Simulation summary

compound; symmetry; case; theory; result
Ru₂PtNi; Cmmm; +0.8% biaxial strain in the (100) plane; hybrid DFT (HSE06); "density of states within about 0.2 eV of the Fermi level 0.898 states/eV per atom; mean Fermi velocity 5.467 10⁵ m/s; energy relative to the unstrained cell 2.667 meV/atom; mean in-plane stress, positive in tension 3.695 GPa"
HfZrTiS₆; Cm; -2.4% uniaxial strain along [010]; r2SCAN+D3(BJ); lowest optical phonon at the zone centre (negative if imaginary) 32.27 cm⁻¹
Cd₄HgS₃Te₂; R3m; -; SevenNet-0+D3(BJ) (machine-learned potential); volume 29 Å³ per atom
stannite Cu₂CdGeTe₄; -; +1.6% uniaxial strain along [001]; DFT-PBEsol; "energy relative to the unstrained cell 0.823 meV/atom; uniaxial stress, positive in tension 0.584 GPa"